Simulation summary

Formula  Symmetry  System  Method  Frequency of the lowest Γ-point optical mode (negative values denote imaginary frequencies) [cm-1]
YFCl2  P6_3/mmc  cell parameters taken from YFBr2  LDA  -48.05